Computed values

PBEsol predicts that HfTiCu (I4mm) has a ΔHf of -0.13 eV atom⁻¹.

PET-OMat-S (machine-learned potential) predicts that ZrAuCu4 (F-43m) has a ΔHf of -0.28 eV atom⁻¹.

PBEsol gives Ca2PdZn2 (C2/m) a length of lattice vector a of 6.800 angstrom, a cell parameter along the b axis of 9.212 angstrom, a cell parameter along the c axis of 4.586 angstrom, a density of 4.967 g/cm3, a mean distance to the closest neighbouring atom of 2.749 angstrom and an average nearest-neighbor distance around Ca (CN = 15) of 3.338 angstrom.

r²SCAN gives BaW2S6 (C2/m) a theoretical minimum direct band gap of 1.098 eV.

r²SCAN predicts that NiAlGe (F-43m) (at p = 12 GPa) has a lowest optical phonon frequency at Γ (imaginary shown as negative) of 247.0 cm⁻¹.

r²SCAN gives MoGeSi (Fdd2) a ΔHf of -0.15 eV atom⁻¹.

GFN1-xTB (tight binding) predicts that Be3MgSeTe3 (R3m) has a lowest optical phonon frequency at Γ (imaginary shown as negative) of 50.05 cm⁻¹.

PBEsol predicts that TiNb2Ir9 (P-3m1) has a ΔHf of -0.68 eV atom⁻¹.